First-principles data

Formula  Space group  System  Functional  Remark  Result
TiN3Cl3  P-1  neutral Ti vacancy, 28-atom cell  r2SCAN+rVV10  -  M_tot per cell 2 μ_B; largest local magnetic moment (spin contribution) 0.398 μ_B
α-Cu₃V₂O₈  -  Cl-for-O substitution (site 2 of 4), 1 in 16  GGA-PBEsol  doubtful  M_tot per cell 1.012 μ_B
tetragonal KNaLaNbO₅  P4/nmm  Sn-for-Nb substitution, 1 in 4  r2SCAN+D3(BJ)-ATM  -  M_tot per cell 1 μ_B; largest local magnetic moment (spin contribution) 0.119 μ_B
KAl2NbO6  C2/c  neutral Nb vacancy, 40-atom cell  AM05  -  M_tot per cell 5 μ_B; largest local magnetic moment (spin contribution) 0.846 μ_B